DFT results

According to rev-vdW-DF2, Ta(CH₃)₂(NH) adsorbed on the N-terminated (101̄1) surface of ε-TaN has a total net Bader charge summed over the adsorbate atoms of -0.45 e, a ΔΦ_ads at an area of 1.12 nm² per adsorbate of -0.58 eV and a maximum harmonic vibrational wavenumber of the adsorbate of 3302 cm-1.
At the DFT-HSE06 level, Ga on Si's site next to Si on C's site in 4H-SiC (P63mc) (4H polytype, charge 0, spin 1/2, on the hexagonal site of Si and the quasi-cubic site of C, about Cs symmetry, nucleus: Si with 3 C at 1.87 to 1.88 Å and 1 Si at 2.15 Å, 2.15 Å from the atom with the most spin, mean of 2 alike) (remark: the isotropic part lacks core polarization) shows a ²⁹Si A-tensor principal component of least magnitude of 1.11 MHz, a ²⁹Si A-tensor principal component of second-largest magnitude of 9.23 MHz and a silicon-29 hyperfine interaction along the principal axis of strongest coupling of 9.92 MHz.
At the r2SCAN+rVV10//rev-vdW-DF2 level, adsorbed Si₃H₈ on Si-terminated Mo₃Si(110) carrying 7.4 pre-adsorbed Br per nm² (lateral cell area: 1.35 nm²) (remark: the same calculation in rev-vdW-DF2 missed its lab check on clean surfaces; it may split as it lands) shows an energy of adsorption (negative = exothermic) of -0.40 eV.
According to B2GP-PLYP-D3(BJ)//ωB97X-D3(BJ), the gas-phase dissociative ionization e⁻ + Zr(GeH3)(NMe2)3 → Zr(GeH3)(NMe2)2 + NMe2⁺ (rearranged) + 2 e⁻ (remark: not checked against measurements) has an Eth (thermochemical, 0 K) of 9.91 eV.
According to PBE0-D3(BJ)/SMD//B3LYP-D4 with no outer waters, the aqueous conversion of [La(SO4)2(H2O)7]⁻ (capped square antiprismatic, singlet, ligand bound by 2 sulfuryl O) to [La(SO4)2(H2O)6]⁻ (capped square antiprismatic, singlet, ligand bound by 3 sulfuryl O) (balanced by liquid water; ligand, in any protonation state: sulfate) (remark: not checked against measurements) has a standard Gibbs energy change (ΔG°, 25 °C) of -4.8 kJ/mol.
At the RPBE on r2SCAN geometries level, Cr diffusion by exchange with a vacancy in Nb₂N (P3̄1m) (occupying the Nb lattice site, associated with a missing Nb atom) (remark: the same calculation in r2SCAN missed its lab check) shows an activation energy of diffusion at a fixed vacancy concentration of 2.39 eV.
At the HSE06 on r2SCAN geometries level, a Zn atom (with a share of the trapped electrons; neighbours O at 1.92, 2.03 and 2.11 Å; nearest metal In at 2.56 Å; 1.76 Å from the defect) at an O vacancy with one H 3.7 Å away (charge -1; as H on metal; the missing O was bonded to 2 In and 2 Zn; the metals nearest to the vacant site are Zn at 1.8 Å, In at 2.0 Å, Zn at 2.3 Å, In at 2.7 Å and In at 3.4 Å) in a-InGaZnO (In:Ga:Zn = 5:1:6) (remark: such values missed their lab check; a learned potential made the glass; it may ionize in a larger cell; metals trap two of the electrons, and in HSE06 such forms are almost never as stable as charge +1) shows a C_Q (e²qQ/h) of ⁶⁷Zn of -19.7 MHz and an asymmetry ηQ of the quadrupole coupling tensor of 0.69.
According to DFT-HSE06, N on O's site next to Sr on Hf's site in HfO2 (Pca21) (charge 0, spin 1/2, on the O site with 3 Hf at a mean 2.10 Å, about C1 symmetry, nucleus: O with 3 Hf at 2.06 to 2.15 Å, 2.65 Å from the atom with the most spin) (remark: the electron may be partly the host's own) has a ¹⁷O isotropic hyperfine coupling constant of -12.3 MHz, an anisotropic ¹⁷O hyperfine coupling constant b (A∥ = a + 2b) of -5.47 MHz, a ¹⁷O nuclear quadrupole coupling e²Qq/h of 2.46 MHz, an asymmetry of the EFG tensor of 0.25, an atomic spin population (Voronoi partitioning) of 0.031 electrons and a PAW-sphere s spin population of the atom of 0.002 electrons.
According to r2SCAN on HSE06 geometries, F on O's site next to Sr on Zr's site in monoclinic ZrO2 (P21/c) (charge 0, spin 1/2, on the O site with 3 Zr at a mean 2.09 Å, about C1 symmetry, nucleus: Zr with 7 O at 2.04 to 2.31 Å, 3.94 Å from the atom with the most spin) (remark: this charge is never the stable one; the isotropic part is numerically unsure by about 3 MHz; the isotropic part lacks core polarization; in a test radical the isotropic part was over 25% off the all-electron value) has an a_iso(⁹¹Zr) of -7.33 MHz.
According to r2SCAN molecular dynamics, a recoiling Ga atom in GaN (P63mc) (wurtzite structure, bonded to 4 N, 192-atom cell at 0 K, kicked about 3° off [000-1], 69° from pointing at a bonded neighbour, on a line that passes 0.2 Å from the N atom 3.2 Å ahead) has a peak displacement of the struck atom (35.7 eV recoil) of 2.51 Å, a peak displacement of the struck atom (42.8 eV recoil) of 2.65 Å, a peak displacement of the struck atom (46.9 eV recoil) of 2.73 Å and a peak displacement of the struck atom (51.4 eV recoil) of 2.92 Å.
At the DFT-r2SCAN level, Pt at the Σ5 (310)[001] symmetric tilt grain boundary in fcc Cu (most stable site, one solute atom per 0.81 nm²) shows a shortest Pt-Cu distance from the solute of 2.62 Å, a q_Bader of the Pt solute of -0.60 e and a Voronoi volume of the Pt solute of 14.4 Å^3.
At the HSE06 on r2SCAN geometries level, Mo interstitial in a-Ta₃N₅ (defect charge +4, EF at mid-gap, mean over cells (lowest-energy site in each)) (remark: not checked against measurements; a learned potential made the glass) shows a dissolution energy with respect to a free Mo atom of -8.07 eV.
At the transition-state theory with Eckart tunneling on ωB97M-V//ωB97X-D3(BJ) level, the gas-phase protolysis MoCp2Cl2 + HCOOH → Mo(HCOO)Cp2Cl + HCl (remark: this method missed its lab check on rates; spin-contaminated) shows a base-10 logarithm of the limiting high-pressure rate constant k∞ in cm³ molecule⁻¹ s⁻¹ at 100 °C of -26.1, a base-10 logarithm of the limiting high-pressure rate constant k∞ in cm³ molecule⁻¹ s⁻¹ at 200 °C of -23.8, a base-10 logarithm of the limiting high-pressure rate constant k∞ in cm³ molecule⁻¹ s⁻¹ at 300 °C of -22.3 and a base-10 logarithm of the limiting high-pressure rate constant k∞ in cm³ molecule⁻¹ s⁻¹ at 400 °C of -21.2.
At the LDA on r2SCAN+rVV10 geometries level, a wurtzite-phase Al₀.₆₇Sc₀.₃₃N (0001) layer between two grounded Ti-terminated TiN (111) contacts (8 cation planes thick, ordered alloy with zigzag chains of the rarer cation, rock-salt TiN strained to fit the film, single domain, with Al in place of the metal of the electrode's first plane at its top interface, polarized toward the top interface) (remark: the same calculation in HSE06 missed its lab check; the electrode is strained by up to 5.6%) shows an electron barrier Φe at the interface with negative bound polarization charge of 0.46 eV, an n-type Schottky barrier with polarisation pointing towards the interface of 1.27 eV, a Φp (P pointing away from the interface) of 2.38 eV and a hole barrier Φh at the interface with positive bound polarization charge of 1.57 eV.
According to DFT-r2SCAN, S in an interstitial position (Sᵢ) in theta-Al₂O₃ (lowest-energy structure on the migration pathway) (remark: not checked against measurements) has an algebraically smallest eigenvalue of Pij, the elastic dipole tensor, in the -2 charge state with EF at the valence-band edge (positive if the crystal expands) of 3.7 eV, an elastic dipole tensor, middle principal component, q = -2, EF at VBM, positive if the defect expands the lattice of 31.0 eV and a P_max(q = -2, EF = E_VBM), largest eigenvalue of the elastic dipole tensor (positive = expansion) of 44.8 eV.
According to HSE06 on r2SCAN geometries, an O atom (bonded to 2 In and 2 Zn; 3.64 Å from the defect) at an O vacancy (charge +2; the missing O was bonded to 3 In; nearest metals In at 2.1 Å, In at 2.2 Å, In at 2.4 Å, Ga at 3.2 Å and In at 3.3 Å) in amorphous InGaZnO4 (remark: such values missed their lab check; a learned potential made the glass) has a ¹⁷O quadrupolar coupling constant C_Q of -2.27 MHz.
According to rev-vdW-DF2, the decomposition of surface-bound N₂H₄ to surface-bound NH₂NH and hydrogen adatom on Pt(111) (remark: not checked against measurements) has a reaction energy relative to isolated adsorbed species, without coadsorbate interactions of -0.03 eV.
According to rev-vdW-DF2, the reaction Al(CH3CH(CH2)CH3)3* → Al(CH3CH(CH2)CH3)2* + CH3CH(CH2)CH3* on Al-terminated Ni2Al3(10-11) has an Al-C bond length in the transition state (breaking bond) of 2.47 Å, an imaginary frequency of the transition state (magnitude, rigid slab) of 89 cm-1, a net Bader charge of the adsorbate at the transition state of -0.71 e and a ZPE correction to Ea,fwd of -0.02 eV.
At the DFT-HSE06 level, interstitial H near the interface of orthorhombic HfO2(100) on amorphous Al2O3 (6.3 Å into the orthorhombic HfO2 from interface 2, bonded to 1 O at charge +1, bonded to 2 Hf at charge -1) (remark: one site in one model; a metastable level; the H stays a proton, with its electrons on the stack's own atoms; this method missed its lab check) shows an E(0/-1) − Ev, orthorhombic HfO₂ of 2.37 eV, a (0/-1) transition level below the conduction band minimum of orthorhombic HfO₂ of 3.66 eV, a (0/-1) charge transition level above the VBM of amorphous Al₂O₃ of 1.80 eV and a separation between the amorphous Al₂O₃ conduction-band edge and the 0/-1 trap level, EC − Et of 3.64 eV.
At the LC-ωPBE level, an As–As bonded As dangling bond with two further Ga back-bonds, close to the Al₂O₃-on-As-terminated GaAs(001) interface (1.2 Å into the GaAs from interface 1, the upper As-terminated (001) face of GaAs against Al2O3, total charge 0, reaction: among the atoms of As• + HCl, a step that breaks Cl-H and forms As-H) (remark: one path at one site in one model; not checked against measurements) shows an energy difference between final and initial states, E_f − Ei of -2.17 eV.
At the DFT-r2SCAN level, an O atom (bonded to 2 Ga; 3.63 Å from the defect) at an O vacancy (charge 0; the missing O was bonded to 3 Ga; nearest metals Ga at 1.5 Å, Ga at 1.6 Å, Ga at 2.1 Å, Ga at 3.6 Å and Ga at 3.7 Å) in amorphous Ga-Zn oxide (Ga:Zn = 5:1) (remark: not checked against measurements; a learned potential made the glass; with the core hole its sign may differ) shows an O 1s binding energy shift in the initial-state approximation, relative to the O mean in the pristine film of -1.53 eV and an initial-state O 1s core-level shift (CLS) from the same atom's binding energy in the pristine structure of -0.03 eV.
According to r2SCAN molecular dynamics, one impact of a neutral 25 eV Ar atom on initially bare TiN(100), after adding 8.4 Cl per nm² (θ = 0° from the surface normal, impact parameter b = 1.36 Å (Cl, height 2.2 Å) and 1.01 Å (N, depth 0.3 Å), T_slab = 0 K, depth = 0 at the topmost host atom, negative above) (remark: one trajectory, not a mean) has an E_kin,slab(t = 1.2 fs) of 0.00 eV, an E_kin,slab(t = 7.1 fs) of 0.00 eV, an E_kin,slab(t = 13 fs) of 0.01 eV, an E_kin,slab(t = 19.2 fs) of 0.27 eV, an E_kin,slab(t = 25.9 fs) of 2.27 eV and an E_kin,slab(t = 33.3 fs) of 5.21 eV.
At the HISS level, near-interface Ga_Hf in an a-HfO₂/a-InGaZnO₄ stack (layer: amorphous HfO₂, distance from interface 2: 2.0 Å, bonded atoms: 6 O) (remark: one site in one model; a metastable level in HSE06; involves a charge at which the stack's own anions bond to each other; not converged with the cell's size; the same calculation in HSE06 missed its lab check) shows a (+1/0) charge transition level above the VBM of amorphous InGaZnO₄ of 2.79 eV.
At the DFT-HSE06 level, an Al atom (bonded to 3 O at 1.68 to 1.74 Å and 1 S at 2.21 Å; bonded to the added S; 2.2 Å into the amorphous Al2O3 from the interface) at an O vacancy with added S (charge 0; 0.3 Å into the amorphous Al2O3 from the interface) in a stack of all-amorphous Al₂O₃-on-InGaZnO₄ stack (remark: one small model of the interface; includes a wider rearrangement of the stack) shows a ground-state IAO charge of Al of 1.25 e.